DFT results

CaNi<sub>3</sub>Si<sub>2</sub> (calcium nickel silicide) (space group P6/mmm, hexagonal) | r2SCAN meta-GGA | calculated E<sub>gap</sub> 0.0 eV
RuPd<sub>3</sub>Ir<sub>2</sub>Si<sub>3</sub> (ruthenium palladium iridium silicide) (space group Amm2, orthorhombic) | optB88-vdW | mean density of states in a window of roughly ±0.4 eV centred on E<sub>F</sub> 0.666 states/eV per atom
ordered Cs<sub>0.5</sub>Rb<sub>0.5</sub>O (space group C2/c, monoclinic) | HSE06 hybrid DFT | average electron effective mass 1.24 m0
Ti-W-Mn compound TiW<sub>2</sub>Mn (space group P4/nmm, tetragonal) | r2SCAN meta-GGA | enthalpy of formation 0.0 eV atom⁻¹
CdHg<sub>3</sub>Zn<sub>3</sub>Te<sub>7</sub> (cadmium mercury zinc telluride) (space group R3m, rhombohedral), -2.4% biaxial strain parallel to (0001) | r2SCAN meta-GGA | lattice constant a 4.394 angstrom | c-axis lattice parameter 78.99 angstrom | ρ<sub>calc</sub> 6.803 g/cc | mean distance to the closest neighbouring atom 2.710 angstrom | shortest bond length from Cd to its first coordination sphere 2.783 angstrom | longest Cd–X distance (X = first-shell neighbor) 2.808 angstrom
PbSeTe<sub>2</sub>Zn<sub>2</sub> (space group P3m1, trigonal) | SevenNet-0 (machine-learned potential) | average volume per atom 32 Å³/atom
B<sub>5</sub>N<sub>4</sub>Sb (space group Imm2, orthorhombic) | GFN1-xTB (tight binding) | mean density of states in a window of roughly ±0.2 eV centred on E<sub>F</sub> 0.095 states/eV per atom
ordered Ag<sub>2</sub>Sn<sub>0.5</sub>Ge<sub>0.5</sub>SeTe<sub>2</sub> (space group Cm, monoclinic) | r²SCAN-L (remark: doubtful: it includes the strain energy of another functional's geometry) | enthalpy of formation -0.1 eV atom⁻¹